Computed values

DFT-r2SCAN gives SnTaS4 in P3m1 a largest atomic moment of 0.37 μB, a magnetisation of 0.00 T and a lead of parallel spins over the best other order of -14 meV per magnetic atom.